Computed values

missing In atom with 2 H atoms added, near the boundary of amorphous HfO2 on amorphous In3GaZn2O8 (a-In3GaZn2O8 side of interface 1, d = 3.2 Å) was studied in HSE06 (remark: one site in one model; not checked against measurements), where its energy of reaction for passivation, atoms referenced to H2 molecules, Fermi energy at midgap of a-In3GaZn2O8 (negative = exothermic) equals -4.35 eV.
Within optB88-vdW//rev-vdW-DF2, atomic F adsorbed on Si-terminated MnP-type RhSi(011) (axes b < a < c) (remark: the same calculation in rev-vdW-DF2 missed its lab check on binding energies) is found to have a ΔG of adsorption at 200 °C and a pressure of 10 Pa, harmonic adsorbate model of -4.47 eV, a ΔG of adsorption at 300 °C and a pressure of 10 Pa, harmonic adsorbate model of -4.26 eV and a ΔG of adsorption at 400 °C and a pressure of 10 Pa, harmonic adsorbate model of -4.05 eV.
A surface O atom (bonded to H and Al; accepting an H bond from N; level with the surface's top heavy atom; one of 6 alike) of AlN(10-10), with one OH on each top Al and one H on each top N was studied in r²SCAN ΔSCF on r²SCAN+rVV10 geometries (remark: its lab check passed, but had no case like this; the surface is metastable, as it has a lower form), where its O 1s binding energy (referenced to the vacuum level, calibrated to one measured line) equals 536.44 eV.
Cl on O's site in amorphous In-Ga-Zn oxide (In:Ga:Zn = 2:2:1) (at an O site originally bonded to Ga at 1.82 Å, Ga at 1.86 Å, Zn at 1.95 Å, Fermi level at the conduction band minimum, against ½Cl2 and ½O2) was studied in HSE06 (relaxed in HSE06) (remark: a learned potential made the glass; not checked against measurements; one site in one model), where its E^f (q = +1) equals 2.09 eV.